the Boltzmann equation for a metal (r²SCAN, scaled by Ziman's formula, with PBEsol's spin-orbit correction) run on AsTe2Ti2 in R-3m finished: r2SCAN Ziman electron-phonon resistivity at 77 K, SOC-corrected where applicable = 8.09 μΩ cm
the Boltzmann equation for a metal (r²SCAN, scaled by Ziman's formula, with PBEsol's spin-orbit correction) run on ScHf2N2 in Immm finished: r2SCAN Ziman electron-phonon resistivity at 77 K, SOC-corrected where applicable = 4.06 μΩ cm
the Boltzmann equation for a metal (r²SCAN, scaled by Ziman's formula, with PBEsol's spin-orbit correction) run on Lu2NZn in Cmcm finished: r2SCAN Ziman electron-phonon resistivity at 77 K, SOC-corrected where applicable = 7.49 μΩ cm
the Boltzmann equation for a metal (r²SCAN, scaled by Ziman's formula, with PBEsol's spin-orbit correction) run on LiTe6Zr3 in P-3m1 finished: r2SCAN Ziman electron-phonon resistivity at 77 K, SOC-corrected where applicable = 29.24 μΩ cm